monoclinic Na₄AuIBrCl (No. 10), uniaxially strained by +1.6% along [001], zero transverse strain / r²SCAN / strain energy per atom: 0.790 meV per atom / applied uniaxial stress (σ > 0 for tension): 0.574 GPa
tetragonal Cu₂ZnSnSe₄ (No. 121), ε_[110] = -2.4%, uniaxial / PBEsol / strain energy per atom: 2.869 meV per atom / applied uniaxial stress (σ > 0 for tension): -1.706 GPa
tetragonal CaPdNiP₂ (No. 119), ε_[001] = +1.2%, uniaxial / PET-OMat-S (machine-learned potential) / strain energy per atom: 1.022 meV per atom / applied uniaxial stress (σ > 0 for tension): 1.695 GPa
orthorhombic HfTiNb₈ (No. 65), (010) in-plane biaxial strain of +3% / PBEsol (remark: doubtful) / strain energy per atom: 9.608 meV per atom
rhombohedral Cs₂SnHgBr₆ (No. 148), (0001) in-plane biaxial strain of +3.6% / vdW-DF / strain energy per atom: 10.20 meV per atom / mean in-plane stress σ∥ (positive = tensile): 1.175 GPa
cubic KAg₃ZrSe₄ (No. 215), ε_[110] = -0.8%, uniaxial / r²SCAN / strain energy per atom: 0.016 meV per atom / applied uniaxial stress (σ > 0 for tension): -0.020 GPa
orthorhombic ZrTiTa₂Mo₆ (No. 38), (001) in-plane biaxial strain of -1% / EAM (force field) / strain energy per atom: 3.981 meV per atom / mean in-plane stress σ∥ (positive = tensile): -3.913 GPa
rhombohedral SiGe₃ (No. 160), (0001) in-plane biaxial strain of +3% / PBEsol / strain energy per atom: 20.62 meV per atom / mean in-plane stress σ∥ (positive = tensile): 4.672 GPa
monoclinic MgPb₂I₆ (No. 12), ε_[010] = +3%, uniaxial / optB88-vdW / strain energy per atom: 2.558 meV per atom / applied uniaxial stress (σ > 0 for tension): 0.651 GPa
monoclinic BaAl₂O₄ (No. 5), ε_[001] = -1.2%, uniaxial / rigid-ion Morse (force field) (remark: doubtful) / strain energy per atom: -0.143 meV per atom / applied uniaxial stress (σ > 0 for tension): 0.066 GPa
tetragonal MgCd₂HgS₄ (No. 121), (001) plane strained biaxially by +1%, remaining dimensions unchanged / r²SCAN / strain energy per atom: 1.916 meV per atom / mean in-plane stress σ∥ (positive = tensile): 1.205 GPa
tetragonal Al₃P₂As (No. 119), (001) in-plane biaxial strain of +3% / LDA / strain energy per atom: 13.55 meV per atom / mean in-plane stress σ∥ (positive = tensile): 3.382 GPa